tetragonal HfRu4Zn2Ge [P4/mmm] | LDA (VWN) | DOS near EF (about ±0.2 eV) 0.996 states/eV per atom